DFT results

Task: estimate the HSE06 result for MgGa₂SiN₄ in #121.
Answer: calculated band-gap energy 4.20 eV

Q: What does Boltzmann equation in the hybrid HSE06 give for Sc₃MoN₄ in #13?
A: The mean phonon Γ/ω (HSE06, 300 K) is 1.3 %.

Q: What does r2SCAN, quasi-harmonic to first order give for Fe₃Ni₂ in #139?
A: The mean linear thermal expansion coefficient at 300 K from r2SCAN is 12.5 ppm/°C, the mean linear CTE (300–1000 K, r2SCAN) is 13.4 ppm/°C, the thermodynamic Gruneisen parameter γ_th at T = 300 K from the r2SCAN meta-GGA is 2.00 and the α_V B_T (300 K, r²SCAN) is 6.82 MPa/K.

Q: What does r2SCAN+U give for SrZnFe(PO4)2 in P-1?
A: The Λ_50 (r2SCAN+U phonon BTE, 300 K) is 23.6 nm and the Γ_4ph/Γ_total of heat-carrying phonons at 300 K (r2SCAN+U, BTE) is 8.8 %.

Q: What does HSE06, on the structure from r2SCAN+U give for Mn3Nb6O11 in P-3m1?
A: The clamped-ion dielectric permittivity ε(∞) is 6.84.

Q: What does r2SCAN give for La₂CuGa in #59?
A: The magnetic moment is 0.00 μB/atom.

Q: What does HSE06+D3 give for defect chalcopyrite CdAl2Te4 in I-4?
A: The calculated minimum direct band gap is 2.66 eV, the calculated E_g^SOC is 2.17 eV, the D_calc is 5.23 g/cc and the E_hull (compound itself excluded from the hull) is -25 meV/atom.
When CdAl2Te4 (I-4) is measured, the density is 5.1 g/cm³ (defect chalcopyrite (uncertain)).

Task: estimate the Boltzmann equation in r2SCAN+rVV10, with Br's mass set to 16 result for Ba₈P₅Br in #82 (temperature: 300, mass of: Br, mass: 16.0).
Answer: r2SCAN Boltzmann-transport lattice thermal conductivity κ_lat at 300 K, averaged over x, y and z, with the mass of one element artificially changed 1.37 W m-1 K-1, lattice thermal conductivity along the most conductive direction at 300 K (BTE, r2SCAN, atomic mass of one element changed) 1.44 W m-1 K-1, minimum over directions of the lattice thermal conductivity κ_l at 300 K from r2SCAN Boltzmann transport with mass substitution on one element 1.34 W m-1 K-1, r2SCAN-BTE phonon thermal conductivity anisotropy factor (highest/lowest direction) at 300 K after changing the atomic mass of one element 1.08, κ_lat (avg., isotopically pure, 300 K, r2SCAN-BTE, mass of one element modified) 1.37 W m-1 K-1 and r²SCAN BTE mode-averaged phonon linewidth normalized by frequency at 300 K with mass substitution on one element 3.18 %

Task: estimate the HSE06 result for scheelite-type BaMoO4 in I41/a.
Answer: calculated minimum direct band gap 5.73 eV, D_calc 4.88 g/cc and E_hull (compound itself excluded from the hull) -145 meV/atom
Measurements on BaMoO4 (I41/a) find an optical gap of 4.5 eV (scheelite, powder, ball-milled 5 h at 500 rpm, crystallite size 24 nm, UV-Vis absorption) and a density of 4.975 g/cm³ (scheelite).

Q: What does r2SCAN with the gap of HSE06, with independent particles give for chalcopyrite copper indium disulfide?
A: The largest principal refractive index at 1310 nm is 2.86.

Q: What does PBEsol give for GdPd₃ in #221?
A: The largest phonon-limited transport spin polarisation along any direction is 0.00 %, the magnitude of the mean phonon-limited current spin polarization is 0.00 % and the lowest principal resistivity ρ_min at 300 K (phonon scattering only) is 9.83 μΩ-cm.

Q: What does r2SCAN give for AuInTe2 in I-42d?
A: The shear modulus of elasticity is 16 GPa and the Young's modulus (Y) is 44 GPa.

Q: What does r2SCANh give for Al₂Ge₂O₇ in #15?
A: The clamped-ion dielectric permittivity ε(∞) is 2.88, the frequency of the lowest Γ-point optical mode is 106 cm-1 and the highest phonon frequency at Γ with the non-analytical term correction is 1053 cm-1.

Task: estimate the TASK result for langasite-type strontium tantalum gallium silicate.
Answer: calculated direct–fundamental bandgap difference (TASK) 0.08 eV

Task: estimate the r2SCAN result for HfNF in #14.
Answer: largest eigenvalue of κ_lat (r2SCAN, phonon BTE, T = 300 K) 8.26 W m-1 K-1

Q: What does r2SCAN+U give for trirutile Cr₂MoO₆?
A: The max. atomic moment is 2.36 μB, the net magnetization is 0.00 T and the ferromagnetic stabilization energy relative to the lowest competing magnetic order is -9 meV per magnetic atom.